Computed values

Sc2AsTe (R-3m, rhombohedral) by r2SCAN meta-GGA => crystallographic density D_x 5.295 g/cm³, nearest-neighbor distance averaged over all atoms 2.777 Å, lattice parameter along the a axis 3.982 Å, c-axis lattice parameter 20.04 Å, ⟨d⟩ from the Te site to its 6 NNs 2.990 Å
potassium cesium aluminum silicide KCsAl2Si2 (P4mm, tetragonal) by r2SCAN meta-GGA => crystallographic density D_x 2.755 g/cm³, nearest-neighbor distance averaged over all atoms 2.863 Å, lattice parameter along the a axis 4.259 Å, c-axis lattice parameter 9.375 Å, ⟨d⟩ from the Cs site to its 8 NNs 3.772 Å
hafnium zirconium oxide HfZr3O8 (Pmm2, orthorhombic) by GGA-PBEsol => crystallographic density D_x 3.849 g/cm³, nearest-neighbor distance averaged over all atoms 1.987 Å, lattice parameter along the a axis 3.998 Å, lattice constant b 6.473 Å, c-axis lattice parameter 9.670 Å, ⟨d⟩ from the Zr site to its 5 NNs 2.036 Å
rubidium gold arsenide Rb2AuAs (Cmcm, orthorhombic) by r2SCAN meta-GGA => crystallographic density D_x 5.580 g/cm³, nearest-neighbor distance averaged over all atoms 3.013 Å, lattice parameter along the a axis 10.46 Å, lattice constant b 7.731 Å, c-axis lattice parameter 6.518 Å, ⟨d⟩ from the Rb site to its 15 NNs 3.859 Å
tantalum silicide TaSi (Cmcm, orthorhombic) by r2SCAN meta-GGA => crystallographic density D_x 11.47 g/cm³, nearest-neighbor distance averaged over all atoms 2.483 Å, lattice parameter along the a axis 3.470 Å, lattice constant b 9.268 Å, c-axis lattice parameter 3.762 Å, ⟨d⟩ from the Ta site to its 7 NNs 2.637 Å
bismuth telluroiodide (BiTeI) (C2/m, monoclinic) by r2SCAN+D3(BJ) => crystallographic density D_x 6.833 g/cm³, nearest-neighbor distance averaged over all atoms 3.053 Å, lattice parameter along the a axis 13.98 Å, lattice constant b 4.306 Å, c-axis lattice parameter 9.429 Å, angle β between the conventional lattice vectors a and c 127.4 ° [expt.: BiTeI (P3m1): density 6.91 g/cm³ (experimental density)]
W-Mo compound W3Mo (Cmcm, orthorhombic) by r2SCAN meta-GGA => crystallographic density D_x 16.97 g/cm³, nearest-neighbor distance averaged over all atoms 2.738 Å, lattice parameter along the a axis 6.331 Å, lattice constant b 8.957 Å, c-axis lattice parameter 4.470 Å, first-shell ⟨d⟩ at the W site 2.825 Å
Sb2AlAs3 (P-3m1, trigonal) by r2SCAN meta-GGA => crystallographic density D_x 6.118 g/cm³, nearest-neighbor distance averaged over all atoms 2.777 Å, lattice parameter along the a axis 3.993 Å, c-axis lattice parameter 9.735 Å, ⟨d⟩ from the Sb site to its 6 NNs 2.890 Å
Nb-W-Co compound Nb2W3Co4 (P-3m1, trigonal) by r2SCAN meta-GGA => crystallographic density D_x 12.48 g/cm³, nearest-neighbor distance averaged over all atoms 2.587 Å, lattice parameter along the a axis 4.360 Å, c-axis lattice parameter 7.863 Å, ⟨d⟩ from the Co site to its 8 NNs 2.652 Å
cobalt tin oxide CoSnO2 (P63/mmc, hexagonal) by r2SCAN meta-GGA => crystallographic density D_x 7.137 g/cm³, nearest-neighbor distance averaged over all atoms 2.028 Å, lattice parameter along the a axis 2.970 Å, c-axis lattice parameter 12.77 Å, ⟨d⟩ from the Co site to its 6 NNs 1.950 Å
LuMnNO (P4/mmm) by r2SCAN meta-GGA (remark: not the ground state) => crystallographic density D_x 8.849 g/cm³, nearest-neighbor distance averaged over all atoms 2.213 Å, lattice parameter along the a axis 3.320 Å, c-axis lattice parameter 4.426 Å, ⟨d⟩ from the Mn site to its 6 NNs 2.303 Å
HgO (R3m) by r2SCAN meta-GGA => crystallographic density D_x 10.23 g/cm³, nearest-neighbor distance averaged over all atoms 2.232 Å, lattice parameter along the a axis 3.808 Å, ⟨d⟩ from the Hg site to its 4 NNs 2.278 Å [expt.: HgO (montroydite, Pnma): density 11.1 g/cm³]
K4Ga3BC4 (Imm2, orthorhombic) by r2SCAN meta-GGA => crystallographic density D_x 3.581 g/cm³, nearest-neighbor distance averaged over all atoms 2.236 Å, lattice parameter along the a axis 3.335 Å, lattice constant b 20.62 Å, c-axis lattice parameter 5.723 Å, avg. distance from B to its 3 NNs 1.784 Å
Cu-Sn compound CuSn2 (I4/mcm, tetragonal) by GGA-PBEsol => crystallographic density D_x 8.202 g/cm³, nearest-neighbor distance averaged over all atoms 2.810 Å, lattice parameter along the a axis 6.683 Å, c-axis lattice parameter 5.456 Å, ⟨d⟩ from the Cu site to its 10 NNs 2.827 Å
palladium germanide Pd4Ge (Cmmm, orthorhombic) by r2SCAN meta-GGA => crystallographic density D_x 10.47 g/cm³, nearest-neighbor distance averaged over all atoms 2.477 Å, lattice parameter along the a axis 4.032 Å, lattice constant b 9.985 Å, c-axis lattice parameter 3.925 Å, ⟨d⟩ from the Ge site to its 8 NNs 2.480 Å
rhodium monoboride (RhB) (I41md, tetragonal) by r2SCAN meta-GGA => crystallographic density D_x 9.212 g/cm³, nearest-neighbor distance averaged over all atoms 2.189 Å, lattice parameter along the a axis 2.822 Å, c-axis lattice parameter 10.29 Å, ⟨d⟩ from the Rh site to its 6 NNs 2.189 Å
Mg2Hg2S3Se (R3m, rhombohedral) by HSE06 hybrid DFT => crystallographic density D_x 5.163 g/cm³, nearest-neighbor distance averaged over all atoms 2.509 Å, lattice parameter along the a axis 4.150 Å, c-axis lattice parameter 40.44 Å, ⟨d⟩ from the Hg site to its 4 NNs 2.583 Å
Mo-Pt-Ni compound Mo2PtNi (Pmmm, orthorhombic) by r2SCAN meta-GGA => crystallographic density D_x 13.11 g/cm³, nearest-neighbor distance averaged over all atoms 2.574 Å, lattice parameter along the a axis 2.670 Å, lattice constant b 3.983 Å, c-axis lattice parameter 5.310 Å, ⟨d⟩ from the Pt site to its 12 NNs 2.741 Å
strontium bismuth indium sulfide Sr2BiInS5 (Cmc21, orthorhombic) by r2SCAN meta-GGA => crystallographic density D_x 4.786 g/cm³, nearest-neighbor distance averaged over all atoms 2.663 Å, lattice parameter along the a axis 4.077 Å, lattice constant b 17.93 Å, c-axis lattice parameter 12.52 Å, avg. distance from Sr to its 8 NNs 3.179 Å
Hf-Ti-Fe-Sn compound HfTi2Fe6Sn3 (Immm, orthorhombic) by r2SCAN meta-GGA => crystallographic density D_x 9.655 g/cm³, nearest-neighbor distance averaged over all atoms 2.592 Å, lattice parameter along the a axis 4.277 Å, lattice constant b 6.052 Å, c-axis lattice parameter 12.83 Å, avg. distance from Ti to its 8 NNs 2.605 Å
Ti-Cu-Pb compound Ti2CuPb (P4/mmm, tetragonal) by r2SCAN meta-GGA => crystallographic density D_x 8.912 g/cm³, nearest-neighbor distance averaged over all atoms 2.852 Å, lattice parameter along the a axis 4.033 Å, c-axis lattice parameter 4.198 Å, ⟨d⟩ from the Pb site to its 12 NNs 2.891 Å
Ag2HgGeTe2Se2 (C2, monoclinic) by r2SCAN meta-GGA => crystallographic density D_x 6.424 g/cm³, nearest-neighbor distance averaged over all atoms 2.555 Å, lattice parameter along the a axis 13.69 Å, lattice constant b 6.152 Å, c-axis lattice parameter 6.130 Å, angle β between the conventional lattice vectors a and c 115.4 °
Ca3AlO4F (I4/mcm, tetragonal) by r2SCAN meta-GGA => crystallographic density D_x 3.515 g/cm³, nearest-neighbor distance averaged over all atoms 2.041 Å, lattice parameter along the a axis 6.346 Å, c-axis lattice parameter 10.80 Å, first-shell ⟨d⟩ at the Ca site 2.527 Å
cadmium zinc oxide Cd2ZnO3 (Cc, monoclinic) by r2SCAN meta-GGA => crystallographic density D_x 6.412 g/cm³, nearest-neighbor distance averaged over all atoms 2.043 Å, lattice parameter along the a axis 5.964 Å, lattice constant b 10.46 Å, c-axis lattice parameter 5.914 Å, angle β between the conventional lattice vectors a and c 108.3 °
calcium lanthanum yttrium selenide Ca4LaYSe6 (C2/m, monoclinic) by r2SCAN meta-GGA => crystallographic density D_x 4.584 g/cm³, nearest-neighbor distance averaged over all atoms 2.943 Å, lattice parameter along the a axis 21.91 Å, lattice constant b 4.170 Å, c-axis lattice parameter 7.238 Å, angle β between the conventional lattice vectors a and c 109.2 °
PbZn3Se2Te2 (Cm, monoclinic) by HSE06 hybrid DFT => crystallographic density D_x 5.735 g/cm³, nearest-neighbor distance averaged over all atoms 2.564 Å, lattice parameter along the a axis 15.70 Å, lattice constant b 4.317 Å, c-axis lattice parameter 8.039 Å, angle β between the conventional lattice vectors a and c 119.8 °
HfTiOS (R3m, rhombohedral) by r2SCAN meta-GGA => crystallographic density D_x 8.577 g/cm³, nearest-neighbor distance averaged over all atoms 2.316 Å, lattice parameter along the a axis 3.169 Å, c-axis lattice parameter 18.33 Å, ⟨d⟩ from the O site to its 6 NNs 2.288 Å
titanium zirconium tantalum germanide TiZrTa2Ge2 (I4mm, tetragonal) by r2SCAN meta-GGA => crystallographic density D_x 10.00 g/cm³, nearest-neighbor distance averaged over all atoms 2.723 Å, lattice parameter along the a axis 3.835 Å, c-axis lattice parameter 14.59 Å, ⟨d⟩ from the Ti site to its 5 NNs 2.760 Å
potassium thorium bromide K2ThBr6 (P-31m, trigonal) by r2SCAN+D3(BJ) => crystallographic density D_x 3.660 g/cm³, nearest-neighbor distance averaged over all atoms 2.945 Å, lattice parameter along the a axis 8.045 Å, c-axis lattice parameter 6.391 Å, avg. distance from Br to its 3 NNs 3.131 Å
B5P3Sb2 (R3m, rhombohedral) by r2SCAN meta-GGA => crystallographic density D_x 4.570 g/cm³, nearest-neighbor distance averaged over all atoms 2.025 Å, lattice parameter along the a axis 3.422 Å, c-axis lattice parameter 41.97 Å, ⟨d⟩ from the B site to its 4 NNs 2.099 Å
ScHf3N2S2 (P3m1, trigonal) by r2SCAN meta-GGA => crystallographic density D_x 9.753 g/cm³, nearest-neighbor distance averaged over all atoms 2.345 Å, lattice parameter along the a axis 3.341 Å, c-axis lattice parameter 11.84 Å, ⟨d⟩ from the N site to its 6 NNs 2.255 Å
platinum selenide PtSe (P42/mmc, tetragonal) by r2SCAN meta-GGA => crystallographic density D_x 10.51 g/cm³, nearest-neighbor distance averaged over all atoms 2.440 Å, lattice parameter along the a axis 3.669 Å, c-axis lattice parameter 6.434 Å, ⟨d⟩ from the Se site to its 4 NNs 2.440 Å